{"formula": "hydroxylated m-ZrO₂(1̄11) at a bridging OH coverage of 4.5 nm⁻²", "case": "surface Zr atom (bonded to 6 O, and to Cl of the adsorbate; 1.2 Å below the adsorbate-free surface's top heavy atom) beside intact adsorbed TaCl5, 0.75 nm⁻² coverage", "xc": "r2SCAN ΔSCF on r2SCAN+rVV10 geometries", "remark": "its lab check passed, but had no case like this; a bond of the surface opens; less sure for a transition metal in a compound", "Zr 3d5/2 binding energy shift relative to the substrate peak [eV]": 0.50, "initial-state Zr 3d5/2 chemical shift referenced to the substrate signal [eV]": 0.49, "Zr 3d5/2 XPS shift due to final-state effects, measured from the substrate's own peak [eV]": 0.01}